DFT results

Ag4Zn6F19 (C2) by r2SCAN → Js 0.090 T, DOS spin polarization at EF -100 %
BaSr2F8 (Immm) by r2SCAN → Js 0.14 T, DOS spin polarization at EF -100 %
Eu(HF)(BF4)2F (P21/m) by r2SCAN → Js 0.43 T
ScCrO4 (C2221) by r2SCAN+U → Js 0.15 T
CoFe5(PO4)6 (R3) by r2SCAN+U → Js 0.027 T
Mn3FeB4 (Pm) by r2SCAN → Js 1.45 T, DOS spin polarization at EF 7 %
Na2YPuS4 (P2/m) by r2SCAN → Js 0.31 T
CsPd(SO4)2 (P-1) by r2SCAN → Js 0.061 T